Simulation summary

## Hf$_2$ZrTiS$_8$ (space group P2/m)
B3LYP results
remark: doubtful: it includes the strain energy of another functional's geometry
energy of mixing from HfZrS4 and HfTiS4 in the P-3m1 structure: 2.378 meV/atom